First-principles data

Within PBEsol ΔSCF on HSE06 geometries, a Si atom (bonded to 2 O at 1.62 to 1.63 Å and 2 N at 1.67 to 1.92 Å; 2.5 Å from the defect's centre; 1.7 Å into the amorphous SiO2 from the interface at the Si face (0001) of 4H-SiC) at an O vacancy (charge +2; 3.9 Å into the amorphous SiO2 from the interface at the Si face (0001) of 4H-SiC) in a stack of 4H-SiC substrate with its polar faces covered by nitrided SiO$_{2}$ (remark: atoms' shifts narrowly missed their lab check; one small model of the interface; the frozen core made Si's shifts 12% too large in test molecules) is found to have a final-state component of the Si 2p CLS vs. the same atom in the defect-free cell of -0.32 eV.